Computed values

formula; case; functional; Wiberg bond order from Cd to the ligand's ring N; lowest Wiberg bond order from Cd to water; highest Wiberg bond order from Cd to water
aqueous-phase [Cd(CH2N5)2(H2O)4]; "distorted octahedral, singlet, ligand bound by 2 ring N; ligand, in any protonation state: 5-aminotetrazolate"; ωB97M-V/SMD//B3LYP-D4 with no outer waters; 0.20; 0.07; 0.08